Computed values

According to r2SCAN meta-GGA, dissolved Ta in Nb2N [P-31m] (rich limits set by the pure elements or spontaneous vacancies, ignoring other compounds) (remark: this method missed its lab check) has a Q (V_Nb mechanism, equilibrium, Nb-rich, from the most stable site) of 6.37 eV and an equilibrium activation energy for diffusion by the Nb vacancy mechanism, relative to its most stable site (N-rich limit) of 4.79 eV.
At the RPBE on r2SCAN geometries level, Pd impurity in niobium disilicide (NbSi2) [P6_222] (chemical potentials bounded by the elemental phases or spontaneous vacancy formation, competing compounds not considered) (remark: the same calculation in r2SCAN missed its lab check; this route is in doubt) shows a Q (V_Nb mechanism, equilibrium, Nb-rich, from the most stable site) of 9.52 eV and an equilibrium activation energy for diffusion by the Nb vacancy mechanism, relative to its most stable site (Si-rich limit) of 6.32 eV.
At the PBEsol on r2SCAN geometries level, Ta impurity in niobium nitride (NbN) [P-6m2] (chemical potentials bounded by the elemental phases or spontaneous vacancy formation, competing compounds not considered) (remark: the same calculation in r2SCAN missed its lab check) shows a Q (V_Nb mechanism, equilibrium, Nb-rich, from the most stable site) of 6.87 eV and an equilibrium activation energy for diffusion by the Nb vacancy mechanism, relative to its most stable site (N-rich limit) of 4.21 eV.